The (110) surface of zircon-type ScAsO4 (I41/amd) (9.5 Å film) was studied in WC, where its ionization potential equals 7.85 eV.
The (0001) surface of Rb2HfCl6 (R-3) (11.6 Å film) was studied in MS-PBEl, where its ionization potential equals 7.05 eV.
Within r²SCAN+rVV10, the (100) surface of CuNiO2 (C2/m) (7.2 Å film) (remark: doubtful) is found to have an ionization potential of 5.06 eV.
the (100) AlIn₂NAs₂ surface (I4̄m2) (5.9 Å film) was studied in hybrid DFT (HSE06), where its ionization potential equals 4.97 eV.
Within rVV10, a 2D slab of Mo₃W₂S₅Se₅ (Cm) (2 layers) (remark: doubtful) is found to have an ionization potential of 5.46 eV.
Within DFT (LDA), the (100) surface of KBiO2 (C2/c) (6.4 Å film) is found to have an ionization potential of 5.22 eV.
Within DFT-PBEsol, the (100) Al₃AsSb₂ surface (I4̄m2) (10.6 Å film) is found to have an ionization potential of 4.89 eV.
Within DFT-PBEsol, the (11-20) surface of Cd3ZnS2Te2 (P3m1) (4.3 Å film) is found to have an ionization potential of 5.84 eV.
the (100) Zn₅MgO₆ surface (C2/m) (19.1 Å film) was studied in DFT-PBEsol, where its ionization potential equals 5.14 eV.
the (010) ZnMg₂Te₃ surface (Cc) (20.1 Å film) was studied in MVS, where its ionization potential equals 6.28 eV.
the (010) Zn₃Mg₂S₄Se surface (Imm2) (7.8 Å film) was studied in DFT (r2SCAN), where its ionization potential equals 6.29 eV.
Within r²SCAN+rVV10, a 2D slab of Ta₂NiF₁₂ (P1̄) (2 layers) is found to have an ionization potential of 8.53 eV.
Within rev-vdW-DF2, the (010) surface of SrGaBi (Pnma) (9.7 Å film) is found to have an ionization potential of 3.78 eV.
Within HLE16, the (010) HgCd₄SeTe₄ surface (Cm) (4.5 Å film) is found to have an ionization potential of 6.80 eV.
The (110) surface of ZrSnS4 (Imma) (5.1 Å film) was studied in DFT-PBEsol, where its ionization potential equals 6.00 eV.
the (001) LaBrI₂ surface (P2₁/m) (15.0 Å film) was studied in SOGGA, where its ionization potential equals 6.43 eV.
the (110) PtSnO₄ surface (I4₁md) (11.6 Å film) was studied in DFT-PBEsol, where its ionization potential equals 6.58 eV.
Within r²SCAN+D3(BJ)-ATM, the (100) In₆P₅As surface (C2) (18.8 Å film) is found to have an ionization potential of 5.32 eV.
Within rVV10, a 2D slab of GaTe (R3̄m) (1 layer) is found to have an ionization potential of 5.40 eV. As measured, GaTe (C2/m) has an ionisation energy of 4.95 eV.
Within hybrid DFT (HSE06), the (110) surface of Sr2Ru3O8 (C2/m) (16.2 Å film) is found to have an ionization potential of 4.64 eV.
Te substituting for Br in a sheet of YFBr2 (1 in 18) was studied in GAM, where its ionization potential equals 6.33 eV.
Within DFT-PBEsol, the (110) HgYCsSe₃ surface (Cmcm) (4.1 Å film) is found to have an ionization potential of 4.93 eV.
Within DFT (r2SCAN), the (100) Eu₂CN₂Cl₂ surface (C2/m) (14.2 Å film) is found to have an ionization potential of 1.66 eV.
The (100) surface of MgHg4STe4 (I-4m2) (4.5 Å film) was studied in r²SCAN+D3(BJ)-ATM, where its ionization potential equals 5.41 eV.